Within r²SCAN-D4/SMD//B3LYP-D4, the aqueous oxidation of the Si-Si bond of SiH2(OH)-SiH2PH2 (a cluster model of phosphorus-doped silicon) by HO2⁻ (with 3 extra water molecules treated explicitly, 1 mol L⁻¹ etchant, oxidation via a multistep mechanism) (remark: this method missed its lab check) is found to have a Gibbs energy barrier at 25 °C (largest rise from the reactants or any minimum reached first) of 37.0 kJ/mol and a log10 of the Eyring rate per bond in s⁻¹ (25 °C, 1 mol/L of etchant) of 6.3.
Within rev-vdW-DF2//r²SCAN+rVV10, the reaction Hf(NEtMe)4 → C12H31HfN4* + H* (by C-H scission; Hf(NEtMe)4 = tetrakis(ethylmethylamido)hafnium) at a full inhibitor layer of butanal (bound by butanal → C4H7O* + ½ H2; 3.8 per nm²) on pristine Ru(0001) (1.57 nm² supercell) (remark: not checked against measurements; an unconfirmed saddle; the inhibitors move aside, over an unknown barrier) is found to have a transition-state energy (relative to the separated reactants) of 0.69 eV, an activation barrier (from the adsorbed state) of 1.37 eV and a shift of the transition-state energy by the inhibitor (inhibited less uninhibited surface, each at its best site) of 3.40 eV.
the gas-phase dissociative electron attachment e⁻ + BCl2(Me-amd) → BCl2 + Me-amd⁻ (Me-amd: N,N'-dimethylacetamidinato) was studied in ωB97M-V//ωB97X-D3(BJ) (remark: not checked against measurements), where its thermochemical threshold energy at 0 K equals 3.73 eV.
Within r²SCAN-D4//ωB97X-D3(BJ), the gas-phase dissociative ionization e⁻ + ZrCl3(dmp) → ZrCl3 + dmp⁺ (rearranged) + 2 e⁻ (dmp: 3-dimethylaminopropyl) (remark: not checked against measurements) is found to have a thermochemical threshold energy at 0 K of 8.64 eV.
P on Si's site next to interstitial F in alpha-quartz SiO2 (space group P3221) (charge +1, spin 1/2, about C1 symmetry, nucleus: O with 2 Si at 1.60 to 1.63 Å, 2.41 Å from the atom with the most spin) was studied in hybrid DFT (HSE06) (remark: HSE06, which gave the structure, may spread the hole too far), where its net p spin on the atom (in its PAW sphere) equals 0.013 electrons.
Within HSE06 on r²SCAN geometries, a Zn atom (neighbours O at 1.96, 1.99, 2.01 and 2.03 Å; H at 1.79 Å; nearest metal Ga at 3.06 Å; 1.79 Å from the defect) at interstitial H (charge 0; as H on metal; nearest metals Zn at 1.8 Å, Ga at 2.3 Å, Zn at 2.4 Å, Ga at 2.5 Å and Ga at 3.3 Å) in amorphous InGaZnO4 (cooled at 270 K/ps) (remark: a learned potential made the glass; the structure isn't a minimum in HSE06; the isotropic part lacks core polarization; this form is never the stable one in HSE06) is found to have an isotropic ⁶⁷Zn hyperfine coupling of -7.7 MHz, a principal ⁶⁷Zn hyperfine value (smallest in size) of 9.1 MHz, a principal ⁶⁷Zn hyperfine value (middle in size) of -14.7 MHz and a principal ⁶⁷Zn hyperfine value (largest in size) of -17.5 MHz.
Within DD-RSH-CAM, the point defect Co_{i} in monoclinic zirconium(IV) oxide (space group P21/c, monoclinic) is found to have a distance from the Co atom to its nearest neighbour, O (charge +4) of 1.75 Å, a distance from the Co atom to its nearest neighbour, O (charge +3) of 1.82 Å, a distance from the Co atom to its nearest neighbour, O (charge +2) of 1.93 Å, a distance from the Co atom to its nearest neighbour, O (charge +1) of 1.98 Å, a distance from the Co atom to its nearest neighbour, O (charge 0) of 1.95 Å and a distance from the Co atom to its nearest neighbour, O (charge -1) of 1.99 Å.
Interstitial H (charge 0; as H on metal; nearest metals Zn at 1.7 Å, Zn at 1.8 Å, Zn at 2.1 Å, Zn at 3.0 Å and Zn at 3.1 Å) in amorphous ternary oxide containing indium and zinc in a mole ratio of 1 to 5 was studied in LAK on r²SCAN geometries (remark: not checked against measurements; a learned potential made the glass; the structure isn't a minimum in HSE06; this form is never the stable one in HSE06), where its standard deviation of the whole ESR pattern from In, Ga and H hyperfine splittings equals 7.9 mT, its standard deviation of the whole ESR pattern from In, Ga and H hyperfine splittings (without the nucleus that adds most) equals 2.2 mT and its participation ratio of the spin (as a share of a cell of about 150 atoms) equals 0.086.
the wet-etch step in which aqueous OH⁻ breaks the Si-O bond of SiF2-O in a SiF2O(SiH2O) ring model of strained SiO2 (extra explicit waters: 3, etchant: 1 M, mechanism: associative) was studied in DLPNO-CCSD(T)/CBS//B3LYP-D4 plus ωB97M-V/SMD solvation (remark: this method missed its lab check; rough, as its top isn't a saddle), where its Gibbs energy barrier at 25 °C (largest rise from the reactants or any minimum reached first) equals 37.8 kJ/mol and its log10 of the Eyring rate per bond in s⁻¹ (25 °C, 1 mol/L of etchant) equals 6.2.
Within r²SCAN+rVV10, a substrate-free ultrathin HfO2 film (polar orthorhombic Pmn21 parent phase, (100) orientation, 7 cation layers) (indices based on a 3.4 × 5.1 × 3.8 Å unit cell, bare surfaces) (remark: not checked against measurements; it may have no barrier to the lower form; only metastable) is found to have an effective coordination number in cation layer 1 (counted from the surface, mean of both faces) of 4.9, an effective coordination number in cation layer 2 (counted from the surface, mean of both faces) of 6.4, an effective coordination number in cation layer 3 (counted from the surface, mean of both faces) of 6.7 and an effective coordination number in cation layer 4 (counted from the surface, mean of both faces) of 6.8.
Al-terminated Os2Al3-type Ru2Al3(101) with a flat, clean surface (cut with its top layer 0.60 Å above the next (Ru) layer, primitive surface cell) was studied in LAK + Boltzmann transport (remark: the same calculation in r2SCAN missed its lab check on pure metals), where its diffuseness 1 - p of electron scattering (share of drift momentum lost, 0 if specular) equals 0.911, its added resistivity times thickness per surface of a thick film (averaged over current directions) equals 41.29 μΩ cm nm, its added resistivity times thickness per surface of a thick film (current along [010]) equals 4.93 μΩ cm nm, its added resistivity times thickness per surface of a thick film (current along [10-1]) equals 77.76 μΩ cm nm, its diffuseness 1 - p of electron scattering (share of drift momentum lost, 0 if specular) (before relaxation) equals 0.874 and its added resistivity times thickness per surface of a thick film (if it were fully diffuse) equals 45.31 μΩ cm nm.
the gas-phase reaction SiH2Cl2 + HF → SiH2FCl + HCl was studied in r²SCAN-D4//PBE0-D3(BJ), where its reaction enthalpy at 298 K equals -45.2 kJ/mol.
the surface reaction Ta(NH2)Cl(ads) → Ta(HCl)(NH)(ads) on N-terminated ε-TaN(10-11) was studied in optB88-vdW//rev-vdW-DF2 (remark: this method puts whole depositions too far uphill), where its reaction energy (each species adsorbed separately) equals 2.44 eV.
Within r²SCAN+rVV10, a surface Si atom (bonded to Si and 4 Ti, and to Ta of the adsorbate; level with the adsorbate-free surface's top heavy atom; one of 2 alike) beside reacted Ta(NtBu)(NEt2)3 (split into C12H29N3Ta (on Si and Ti) and C4H10N (on Si and Ti)) on clean (001) face of TiSi2 in the C54 structure (surface coverage 0.64 nm⁻²) (remark: the thin slab distorts; the surface is metastable, as it has a lower form; other products may be lower) is found to have a bond length Si-Si of 2.49 Å, a shortest bond length Si-Ti of 2.58 Å, a longest bond length Si-Ti of 2.81 Å and a bond length Si-Ta (to the adsorbate) of 2.72 Å.
The point defect C_{N} in wurtzite aluminium nitride (charge +1, spin 1, about C1 symmetry, nucleus: N with 4 Al at 1.87 to 1.90 Å, 3.05 Å from the atom with the most spin) was studied in r²SCAN on HSE06 geometries (remark: in a test radical the isotropic part was over 25% off the all-electron value), where its isotropic ¹⁴N hyperfine coupling a equals 2.74 MHz and its axial ¹⁴N hyperfine coupling b (A∥ = a + 2b) equals 1.85 MHz.
(O2)_i in a-Ga2O3 (site beside a cavity, triplet O2 when q = 0, no metal–O bond at either end) was studied in HSE06 (relaxed in HSE06) (remark: a learned potential made the glass; not checked against measurements, and a related check on crystals missed; one site in one model), where its transition level below conduction band (0/-2) equals 1.33 eV, its transition level below conduction band (0/-1) equals 1.05 eV and its transition level below conduction band (-1/-2) equals 1.61 eV.
the net ALD reaction MoOCl3(g) + 3/2 H2(g) → Mo(s) + 3 HCl(g) + 1/2 O2(g) was studied in r²SCAN+rVV10//rev-vdW-DF2 (remark: this method missed its lab check, putting depositions too far uphill), where its electronic reaction energy equals 2.96 eV, its reaction free energy with each gas at 1 bar (200 °C) equals 2.45 eV, its reaction free energy with each gas at 1 bar (300 °C) equals 2.34 eV and its reaction free energy with each gas at 1 bar (400 °C) equals 2.24 eV.
Within DFT (r2SCAN), an In atom (with a share of the trapped electrons; neighbours O at 2.13, 2.18, 2.22 and 2.25 Å; nearest metal Ga at 2.86 Å; 1.76 Å from the defect) at an O vacancy (charge 0; the missing O was bonded to 1 In, 1 Ga and 1 Zn; nearest metals Ga at 1.4 Å, In at 1.8 Å, Zn at 2.4 Å, Zn at 3.2 Å and Zn at 3.3 Å) in amorphous In-Ga-Zn oxide (In:Ga:Zn = 1:1:2) (remark: a learned potential made the glass) is found to have a gain of s electrons in the atom's sphere (relative to the same atom without the defect) of 0.07.
Within r²SCAN+rVV10, the reaction HF(g) → F(surface) + 1/2 H2(g) on initially bare Si0.5Ge0.5(100), with buckled dimers (p(2×2)), after adsorbing 6.5 F per nm² (1.23 nm² surface cell) (remark: this method missed its lab check on metals; a rebuilt layer, which a real surface needn't reach; one random arrangement of the alloy) is found to have a mean reaction energy (from zero up to this coverage) of -1.69 eV.
the TiI3* → TiI2* + I* step on the Al-terminated γ-TiAl(110) slab was studied in r²SCAN+rVV10//rev-vdW-DF2 (remark: this method puts whole depositions too far uphill; the energy of spin polarization is rev-vdW-DF2's; the slab's lower magnetic state isn't used), where its reaction energy (each species adsorbed separately) equals 0.24 eV.
Within rev-vdW-DF2, the reaction SiBrCH3* → CH3* + SiBr* on Si-terminated hexagonal MoSi2(10-11) is found to have a C-Si distance in the transition state (breaking bond) of 2.20 Å, a magnitude of the transition state's imaginary frequency (rigid slab) of 231 cm-1, a net Bader charge on the adsorbate in the transition state of -0.31 e and a zero-point correction to the forward barrier of -0.04 eV.
Te-doped t-HfO2 (P42/nmc, 3.12% Te on cation sites) (cell and ions relaxed to zero stress, single Hf31TeO64 SQS cell) was studied in DFT (r2SCAN) (remark: the same calculation in r2SCAN+rVV10 missed its lab check; the tetragonal cell has distorted in this method), where its energy relative to the polar Pca21 phase equals 82.2 meV per formula unit.
Within ωB97M-V//PBE0-D3(BJ), the gas-phase reaction InH3 → InH + H2 (remark: not checked against measurements) is found to have an activation enthalpy at 298 K (one step) of 230.2 kJ/mol, a Gibbs energy of activation at 298 K and 1 bar (one step) of 226 kJ/mol, a Gibbs energy of activation at 500 K and 1 bar (one step) of 223 kJ/mol and a Gibbs energy of activation at 700 K and 1 bar (one step) of 221 kJ/mol.
Within DFT (r2SCAN), sulfur on a nitrogen site at an I2-type (0001) stacking fault in gallium mononitride (space group P63mc, hexagonal) (net charge +1 e) is found to have a Bader charge of S (on the site nearest the fault plane) of -1.05 e, a distance from S to its nearest atom (on the site nearest the fault plane) of 2.249 Å, a Bader charge of S (far from the fault) of -1.06 e and a distance from S to its nearest atom (far from the fault) of 2.251 Å.